DFT results

PBEsol+SOC run on SnMnTl2Br6 (#148) finished: net magnetization = 0.50 μB/atom
PBEsol run on Ti2Ru3Ga (P-3m1) finished: mean density of states in a window of roughly ±0.4 eV centred on EF = 0.569 states/eV per atom
LDA run on Sc4Ir2PdZn (R-3m) finished: mean density of states in a window of roughly ±0.4 eV centred on EF = 0.587 states/eV per atom
HSE06 run on carborundum (#156), W_Si (site 1 of 5), 1-in-20 replacement (remark: doubtful: it includes the strain energy of another functional's geometry) finished: ΔE_sub = 4.89 eV
LDA run on thallous molybdate (#5) finished: calculated maximum gap around the Fermi energy = 3.081 eV, calculated occupied-unoccupied gap = 3.081 eV
r2SCAN run on OsYRa2O6 (#139), Vac_Ra⁰, supercell of 40 atoms (remark: not the ground state) finished: avg. 1NN radial relaxation around the defect (+ outward, − inward) = 0.084 Å, maximum atomic displacement in the host lattice = 0.111 Å
HLE17 run on BiInSb2Te6, Br substituting for Te (next to 1 In and 2 Sb) in a sheet, 1 in 12 finished: calculated maximum gap around the Fermi energy = 0.700 eV, calculated occupied-unoccupied gap = 0.000 eV
PBEsol run on Sn3Si13 (Pm), Bi substituting for Sn (site 2 of 3), 1 in 6 finished: calculated occupied-unoccupied gap = 0.000 eV
PBEsol run on Co2Zr3Mg(110) slab (#123), film thickness 4.3 Å finished: ⟨dNN⟩ = 2.523 Å, slab thickness between the outermost nuclei = 2.429 Å, shortest interatomic distance = 2.412 Å
r2SCAN run on Nb2Cu3O8 (#2), Ru_Cu (site 1 of 2), 1-in-6 replacement (remark: not the ground state) finished: cell length a = 5.239 Å, unit-cell edge length b = 5.729 Å, cell length c = 5.834 Å, average of the 4 shortest interatomic distances from the doping site = 1.994 Å, volume change per atom = -3.646 %
rev-vdW-DF2 run on Zn3Mo(111) slab (#221), film thickness 6.6 Å (remark: doubtful: it includes the strain energy of another functional's geometry) finished: surface energy σ = 2.01 J/m2
SCAN+rVV10 run on ZrSc2YSb2(100) slab (#107), film thickness 6.2 Å finished: E_vac − EF = 3.43 eV